First-principles data

According to DFT (LDA), the perovskite compound KNbO3 ((110) thin film at a biaxial misfit strain of +2%, Cm symmetry, a ≤ b in pseudocubic notation) (remark: not checked against measurements; functionals give different space groups; one mode may be slightly unstable) has an avg. Nb polar shift ∥ a of 0.071 angstrom, a b component of the average Nb polar displacement of 0.075 angstrom and an avg. Nb polar shift ∥ c of 0.142 angstrom.